Computed values

r2SCAN+rVV10 predicts that the reaction Si-H* + Si(nPr)(OMe)3 → Si-Si(nPr)(OMe)2* + MeOH (ligand exchange on a hydrogen-ended surface) on 2×1-reconstructed Si(100) with each dimer atom terminated by one H (in-plane supercell area 1.18 nm²) has a ΔZPE‡ (transition state minus adsorbed state) of 0.06 eV, a zero-point energy correction to the transition-state energy relative to the separated reactants of 0.07 eV, a zero-point vibrational contribution to ΔE_ads in the pre-reaction state of 0.01 eV and a ΔZPE of reaction (separated reactants → separated products) of 0.03 eV.

r2SCAN+rVV10 gives the etch step H(g) → H (on its neighbour O), with none of the surface's bonds parted (the first reaction of H• near the Si-O back bond of (*O)2(*S)SiF; S in place of one of the site's O neighbours) on α-cristobalite SiO2(101) with 4.9 single silanols per nm² (1.63 nm² cell) a zero-point energy correction to the activation barrier, relative to the adsorbed state of 0.03 eV, a zero-point energy correction to the transition-state energy, relative to the separated reactants of 0.06 eV, a change in zero-point energy on adsorption, before reaction of 0.04 eV and a zero-point vibrational energy correction to the reaction energy, separated reactants to product of 0.25 eV.